Simulation summary

At the HSEsol level, Hf substituting for Ti in rhombohedral C3 Nb3 Ta2 Ti1 in No. 146 (1 in 4) shows a N(E) within ~0.4 eV of E_F of 0.396 states/eV per atom.
At the HSE06 hybrid DFT level, a neutral Mn-on-Mg antisite in tetragonal B2 Ir5 Mg2 Mn1 in No. 127 (40-atom cell) (remark: not the ground state) shows a N(E) within ~0.4 eV of E_F of 0.255 states/eV per atom, a spin polarization around the Fermi energy of 9.03 %, a net spin magnetisation per cell of 20.31 Bohr magnetons and a maximum atom-resolved spin moment of 4.334 Bohr magnetons.
At the BEEF-vdW level, Ta substituting for vanadium (site 1 of 4) in trigonal Mo3 Ti1 V8 in No. 156 (1 in 24) shows a N(E) within ~0.4 eV of E_F of 0.869 states/eV per atom.
According to r2SCAN meta-GGA, orthorhombic ordered Ta0.25Nb0.75Au2 in No. 71 has a N(E) within ~0.4 eV of E_F of 0.326 states/eV per atom, a G_VRH of 70.15 GPa, a VRH Young's modulus of 188.4 GPa, a formation energy referenced to the P6/mmm phases of NbAu2 and TaAu2 of -1.336 meV per atom, a VRH Poisson's ratio of 0.343 and a longitudinal wave speed c_L in a polycrystal of 4.228 km s⁻¹.
At the EV93 level, a neutral N vacancy (next to 4 Hf and 2 Ti) in HfZrTi2N4 in P4/mmm (32-atom cell) shows a N(E) within ~0.4 eV of E_F of 0.447 states/eV per atom.
At the r2SCAN meta-GGA level, a neutral Ba-site vacancy in tetragonal Ag6 As5 Ba2 in No. 139 (26-atom cell) shows a N(E) within ~0.4 eV of E_F of 0.288 states/eV per atom.
According to HSE06 hybrid DFT, a neutral Mo-on-Zr antisite (8-fold site) in tetragonal Mo1 Rh2 Zr3 in No. 123 (24-atom cell) has a N(E) within ~0.4 eV of E_F of 0.603 states/eV per atom.
According to r²SCAN+SOC, a neutral Ta-site vacancy (site 1 of 2) in orthorhombic C4 Hf1 Nb1 Ta2 in No. 25 (32-atom cell) (remark: doubtful) has a N(E) within ~0.4 eV of E_F of 0.245 states/eV per atom.
According to GGA-PBEsol, tetragonal Br1 Cu1 I1 O2 Sr2 in No. 107 has a N(E) within ~0.4 eV of E_F of 0.192 states/eV per atom.
According to HSE06 hybrid DFT, the neutral O interstitial in tetragonal As4 Cu3 La2 Pd1 in No. 115 (30-atom cell) has a N(E) within ~0.4 eV of E_F of 0.226 states/eV per atom.
At the r2SCAN meta-GGA level, Sn substituting for P in hexagonal Au1 Ba1 P1 in No. 194 (25% Sn) shows a N(E) within ~0.4 eV of E_F of 0.239 states/eV per atom.
At the r2SCAN meta-GGA level, Cu substituting for Ge in Pd7AlGe2 in I4/mmm (1 in 6) shows a N(E) within ~0.4 eV of E_F of 0.260 states/eV per atom.
At the rev-vdW-DF2 level, Ag substituting for Ni in tetragonal Co2 Ni1 W1 in No. 123 (1 in 8) (remark: doubtful: the average over energy may be far from the value at the Fermi level itself, and can even change the other way) shows a N(E) within ~0.4 eV of E_F of 0.917 states/eV per atom.
At the GGA-PBEsol level, Se substituting for Te in rhombohedral Bi1 La1 Te1 Y1 in No. 160 (1 in 7) shows a N(E) within ~0.4 eV of E_F of 0.461 states/eV per atom.
At the GGA-PBEsol level, rhombohedral Al3 Cu4 in No. 146 shows a N(E) within ~0.4 eV of E_F of 0.287 states/eV per atom, a G_VRH of 48.53 GPa, a VRH Young's modulus of 129.6 GPa, a C11 of 200.3 GPa, a C12 of 99.64 GPa and a C13 of 83.70 GPa.
At the r2SCAN meta-GGA level, Zn substituting for In in triclinic In4 Pd5 Pt4 in No. 2 (1 in 8) shows a N(E) within ~0.4 eV of E_F of 0.385 states/eV per atom.
According to r²SCAN+SOC, a neutral B interstitial in Ti3NbRu4 in P4/mmm (32-atom cell) has a N(E) within ~0.4 eV of E_F of 0.366 states/eV per atom.
At the rev-vdW-DF2 level, hexagonal TiTe (titanium(II) telluride) in No. 187 shows a N(E) within ~0.4 eV of E_F of 0.598 states/eV per atom.
According to optB86b-vdW, Sn substituting for Co (site 1 of 2) in α-dicobalt silicide (1 in 16) has a N(E) within ~0.4 eV of E_F of 0.858 states/eV per atom, a spin polarization around the Fermi energy of -5.23 %, a net spin magnetisation per cell of 2.358 Bohr magnetons and a maximum atom-resolved spin moment of 0.263 Bohr magnetons.
According to HSE06 hybrid DFT, the neutral H interstitial in tetragonal Co1 Mo1 Ni2 in No. 139 (36-atom cell) has a N(E) within ~0.4 eV of E_F of 0.535 states/eV per atom.
According to TASK, Ge substituting for Pt in L12-ordered CrPt3 (16.7% Ge) has a N(E) within ~0.4 eV of E_F of 0.700 states/eV per atom, a spin polarization around the Fermi energy of 47.70 %, a net spin magnetisation per cell of 7.667 Bohr magnetons and a maximum atom-resolved spin moment of 3.717 Bohr magnetons.
At the GGA-PBEsol level, Li substituting for Cu (site 5 of 6) in trigonal Al3 Co1 Cu6 in No. 156 (4.17% Li) shows a N(E) within ~0.4 eV of E_F of 0.445 states/eV per atom, a spin polarization around the Fermi energy of -23.70 %, a net spin magnetisation per cell of 3.959 Bohr magnetons and a maximum atom-resolved spin moment of 1.025 Bohr magnetons.
According to DFT-LDA, Ge substituting for Ga in Ti3GaC in R-3m (1 in 7) has a N(E) within ~0.4 eV of E_F of 0.721 states/eV per atom.
At the r2SCAN meta-GGA level, orthorhombic Al5 Fe8 Ge2 Zn1 in No. 38 (close pair) (remark: doubtful) shows a N(E) within ~0.4 eV of E_F of 0.690 states/eV per atom, a spin polarization around the Fermi energy of -40.03 %, a net spin magnetisation per cell of 16.39 Bohr magnetons and a maximum atom-resolved spin moment of 2.276 Bohr magnetons.